With r2SCAN+rVV10, we obtain for GdTeAt in Pmmn, orthorhombic a heat of formation of -1.50 eV per atom.

Calculations on La4Rh7Ga6 in Im-3m, cubic with DFT-r2SCAN yield a heat of formation of -0.80 eV per atom.

Calculations on Ba3SiO in Imma, orthorhombic with r2SCAN+rVV10 yield a heat of formation of -1.44 eV per atom.

With DFT-r2SCAN, we obtain for Eu2CoAl4Ge2 in I4/mmm, tetragonal a heat of formation of -0.59 eV per atom.